Computed values

compound, symmetry, functional, result
Ca2Pd3Au, R-3m, LDA, average DOS within approximately ±0.2 eV of the Fermi level 0.471 states/eV per atom
Pt3Al, Pm-3m, vdW-DF2, average DOS within approximately ±0.2 eV of the Fermi level 0.835 states/eV per atom; mean carrier speed at the Fermi energy 3.585 10⁵ m/s